First-principles data

At the LDA level, YTaSe6 (Pm) shows a calculated energy gap of 0.00 eV.

At the LDA level, a sheet of InSe (R3m) (2 layers) shows an orientationally averaged effective hole mass (harmonic average) of 1.648 m_e.